Simulation summary

[DFT-LDA] FeB-type TiSi (Pnma), (100) surface, 16.3 Å film: work function Φ = 3.22 eV
[DFT (PBEsol)] MnPd₂ (Pnma), neutral manganese-on-palladium antisite defect (site 1 of 2), 24-atom cell, Mn-rich: defect formation enthalpy ΔHf = 0.35 eV
[PW91] AlBAs₂(11-20) slab (R3m), 16.4 Å film (remark: doubtful: it includes the strain energy of another functional's geometry): γ_surf = 0.48 J/m²
[r2SCAN meta-GGA] TiCoSi₄(010) slab (Amm2), 5.2 Å film (remark: doubtful: the cell's symmetry or starting geometry may have kept it from a lower structure): work function Φ = 4.51 eV
[r2SCAN meta-GGA] Mn₄CoNi₃Al₄Si₄ (P-43m): calculated E_gap = 0.00 eV
[PBE+SOC] B2 AlRu: density of states N(E) averaged over approximately EF ± 0.2 eV = 0.803 states/eV per atom, mean Fermi speed = 5.384 10⁵ m/s
[r2SCAN meta-GGA] KNaAg₄S₃ (Cm): average volume per atom = 21.7 Å³/atom
[revTPSS] Mg₂SnO₄(010) slab (Pbam), 14.7 Å film (remark: doubtful: it includes the strain energy of another functional's geometry): γ_surf = 1.09 J/m²
[PBE+D3(BJ)] ordered InGa₀.₅Al₀.₅Se₃ (Cm), two-dimensional (2D) nanosheet, 2 layers: mean nearest-neighbor separation = 2.497 Å, z_max − z_min of the atomic positions = 9.595 Å, average interlayer spacing = 6.003 Å
[DFT (PBE)] RbFe₂Bi₂ (I4/mmm): total magnetic moment per atom = 0.93 Bohr magnetons per atom
[r2SCAN meta-GGA] Cs4Bi2AsCl3 (Cm) (remark: doubtful: the gap is so narrow that the bands may be inverted): conduction-band effective mass = 4.19 m0
[r2SCAN meta-GGA] YScAlN₃ (C2/c): enthalpy of formation = -1.64 eV per atom
[r2SCAN meta-GGA] Fe4CoPdNi2 (Amm2), neutral Fe-on-Pd antisite, 32-atom cell: density of states N(E) averaged over approximately EF ± 0.4 eV = 0.754 states/eV per atom, electron spin polarization in an energy window around EF = -65.62 %, M_tot per cell = 62.57 Bohr magnetons, maximum atom-resolved spin moment = 3.049 Bohr magnetons
[r2SCAN meta-GGA] ordered Hf₀.₂₅Zr₀.₅Ti₀.₂₅Si (Pm): density of states N(E) averaged over approximately EF ± 0.4 eV = 0.311 states/eV per atom
[MACE-MPA-0 (machine-learned potential)] Na₄Li₂MnCl₈ (I4/mmm): average volume per atom = 22.6 Å³/atom
[DFT (PBE)] wurtzite MgTe(11-20) slab (P6₃mc), 9.2 Å film: γ_surf = 0.28 J/m²
[RPBE] ordered Hf₀.₅Zr₀.₅N (P-6m2): calculated E_gap = 0.00 eV
[PBE+D3(BJ)] ordered In₀.₅Ga₀.₅Se (P-3m1): bulk modulus B0 = 29 GPa
[DFT (PBE)] Li₃PS₂Se₂(110) slab (Fmm2), 11.6 Å film: calculated E_gap = 2.20 eV
[DFT (PBE)] diamond cubic Si (Fd-3m), substitutional boron, 1 in 54: lattice parameter a = 5.441 Å, ⟨d⟩ from the doped site to its 4 NNs = 2.097 Å, ΔV/V (per-atom volumes) = -1.669 %
[DFT (PBEsol)] Zr₂N₂S (C2/m), substitutional arsenic on the sulfur site, under +2.4% of biaxial strain in the (11-20) plane, 1 in 7: lattice parameter a = 6.375 Å, length of lattice vector b = 3.525 Å, unit-cell edge length c = 6.523 Å, ⟨d⟩ from the doped site to its 18 NNs = 3.211 Å, ΔV/V (per-atom volumes) = 0.132 %
[MS2] GeSb(001) slab (Fm-3m), 14.3 Å film (remark: doubtful: it includes the strain energy of another functional's geometry): γ_surf = 0.46 J/m²
[revPBE] Mn₂B(101) slab (I4/mcm), 8.0 Å film (remark: doubtful): work function Φ = 4.40 eV
[r2SCAN+D3(BJ)] SnPtSSe₃ (P3m1), substitutional bismuth on the sulfur site, 1 in 4 (remark: doubtful): density of states N(E) averaged over approximately EF ± 0.4 eV = 0.194 states/eV per atom
[DFT (PBE)] TiAl2 (Cmmm), (010) surface, 6.1 Å film: mean nearest-neighbor separation = 2.741 Å, geometric slab thickness excluding atomic radii = 4.215 Å, shortest interatomic distance = 2.695 Å
[r2SCAN meta-GGA] BaCdSbF (P4/nmm): calculated E_gap = 0.56 eV
[DFT (PBE)] ThSi2-type BaGe₂(110) slab (I4₁/amd), 6.7 Å film (remark: doubtful: it includes the strain energy of another functional's geometry): γ_surf = 0.52 J/m²
[HSE06@PBE] WMoO4 (Cm), sheet, 2 layers: calculated min. direct gap = 2.315 eV
[PBE+D3(BJ)] HfTiSe2Te2 (P3m1) (remark: doubtful): density of states N(E) averaged over approximately EF ± 0.4 eV = 0.342 states/eV per atom
[PET-MAD-S 1.6+D3(BJ) (machine-learned potential)] HfPtSe₄ (C2/m): lowest optical phonon frequency at Γ (imaginary shown as negative) = 31.86 1/cm
[GFN1-xTB (tight binding)] ordered Si₀.₇₅Ge₀.₂₅ (P-4m2): calculated energy gap between occupied and unoccupied states = 0.146 eV
[DFT (PBE)] TiPtSi (Pnma): average volume per atom = 15.0 Å³/atom